DFT results

barium zincate (Cmcm) was studied in r2SCAN, where its elastic constant C$_{11}$ equals 194 GPa, its elastic constant C$_{12}$ equals 73.9 GPa, its elastic constant C$_{13}$ equals 47.8 GPa, its elastic constant C$_{22}$ equals 184 GPa, its elastic constant C$_{23}$ equals 63.1 GPa and its elastic constant C$_{33}$ equals 165 GPa. Cs2LiVO4 (Cmc21) was studied in r2SCAN, where its elastic constant C$_{11}$ equals 83.9 GPa, its elastic constant C$_{12}$ equals 17.7 GPa, its elastic constant C$_{13}$ equals 15.0 GPa, its elastic constant C$_{22}$ equals 45.5 GPa, its elastic constant C$_{23}$ equals 19.8 GPa and its elastic constant C$_{33}$ equals 64.7 GPa. Within r2SCAN+rVV10, MnScInSe$_3$ (Cmcm) is found to have an elastic constant C$_{11}$ of 69.3 GPa, an elastic constant C$_{12}$ of 15.3 GPa, an elastic constant C$_{13}$ of 22.2 GPa, an elastic constant C$_{22}$ of 36.2 GPa, an elastic constant C$_{23}$ of 21.3 GPa and an elastic constant C$_{33}$ of 93.1 GPa. Ag$_7$FeF$_{12}$ (R$\bar{3}$) was studied in r2SCAN+U, where its elastic constant C$_{15}$ equals 1.1 GPa. Within r2SCAN, Pb$_2$Pd(SeO$_3$)$_2$Cl$_2$ (P2$_1$/c) is found to have an elastic constant C$_{11}$ of 42.3 GPa, an elastic constant C$_{12}$ of 37.1 GPa, an elastic constant C$_{13}$ of 23.5 GPa, an elastic constant C$_{22}$ of 52.9 GPa, an elastic constant C$_{23}$ of 25.4 GPa and an elastic constant C$_{33}$ of 60.0 GPa. Within r2SCAN, Ca3Mg2 (P4/mbm) is found to have an elastic constant C$_{11}$ of 36.3 GPa, an elastic constant C$_{12}$ of 17.2 GPa, an elastic constant C$_{13}$ of 20.2 GPa, an elastic constant C$_{33}$ of 27.6 GPa, an elastic constant C$_{44}$ of 19.0 GPa and an elastic constant C$_{66}$ of 12.9 GPa. monoclinic yttrium oxide (C2/m) was studied in r2SCAN, where its elastic constant C$_{11}$ equals 203 GPa, its elastic constant C$_{12}$ equals 129 GPa, its elastic constant C$_{13}$ equals 89.8 GPa, its elastic constant C$_{22}$ equals 276 GPa, its elastic constant C$_{23}$ equals 94.0 GPa and its elastic constant C$_{33}$ equals 307 GPa. Within r2SCAN, Mg$_8$ZnAl$_2$ (Immm) is found to have an elastic constant C$_{44}$ of 23.1 GPa, an elastic constant C$_{55}$ of 13.4 GPa and an elastic constant C$_{66}$ of 33.8 GPa. Sr$_4$Au$_3$Sn (Pmm2) was studied in r2SCAN, where its elastic constant C$_{44}$ equals 18.4 GPa, its elastic constant C$_{55}$ equals 13.6 GPa and its elastic constant C$_{66}$ equals 27.4 GPa. Within r2SCAN+rVV10, SbOF$_3$ (P$\bar{1}$) is found to have an elastic constant C$_{24}$ of -1.4 GPa, an elastic constant C$_{25}$ of -14.3 GPa, an elastic constant C$_{26}$ of -6.7 GPa, an elastic constant C$_{34}$ of -1.9 GPa, an elastic constant C$_{35}$ of -25.0 GPa and an elastic constant C$_{36}$ of -4.9 GPa. Sr2PbO4 (Pbam) was studied in r2SCAN, where its elastic constant C$_{44}$ equals 56.2 GPa, its elastic constant C$_{55}$ equals 40.3 GPa and its elastic constant C$_{66}$ equals 53.6 GPa. Within r2SCAN+rVV10, C$_{26}$H$_{36}$N$_4$O$_8$Zn (P$\bar{1}$) is found to have an elastic constant C$_{11}$ of 17.9 GPa, an elastic constant C$_{12}$ of 9.0 GPa, an elastic constant C$_{13}$ of 14.3 GPa, an elastic constant C$_{22}$ of 20.6 GPa, an elastic constant C$_{23}$ of 9.6 GPa and an elastic constant C$_{33}$ of 57.2 GPa. Within r2SCAN, NiPdPtAl (Pmmm) is found to have an elastic constant C$_{11}$ of 256 GPa, an elastic constant C$_{12}$ of 183 GPa, an elastic constant C$_{13}$ of 171 GPa, an elastic constant C$_{22}$ of 300 GPa, an elastic constant C$_{23}$ of 146 GPa and an elastic constant C$_{33}$ of 299 GPa. C10H7Cu3I2N2S (C2/m) was studied in r2SCAN+rVV10, where its elastic constant C$_{46}$ equals -2.0 GPa. double perovskite Sr$_2$MnUO$_6$ was studied in r2SCAN+U, where its elastic constant C$_{44}$ equals 62.9 GPa, its elastic constant C$_{55}$ equals 52.9 GPa, its elastic constant C$_{66}$ equals 41.9 GPa, its elastic constant C$_{15}$ equals -0.3 GPa, its elastic constant C$_{25}$ equals 0.6 GPa and its elastic constant C$_{35}$ equals 0.5 GPa. Y$_4$Rh$_7$Bi$_6$ (Im$\bar{3}$m) was studied in r2SCAN, where its elastic constant C$_{11}$ equals 182 GPa, its elastic constant C$_{12}$ equals 85.7 GPa and its elastic constant C$_{44}$ equals 51.3 GPa.